DFT-r2SCAN predicts that a Si dangling bond (backed by three Si) with N in place of the Si near the interface of nitrided SiO2 on Si(001) (1.4 Å into the Si from interface 1) (remark: one site in one model; shallow levels aren't counted) has a most stable charge state over the full Si bandgap of 0.00 e.